DFT results

Crystal	Space group	Theory	Mean atomic volume [Å3/atom]
PtAg3Cu4	#8	SevenNet-l3i5 (machine-learned potential)	15
3R-MoSSe	-	PBE+D3(BJ)	18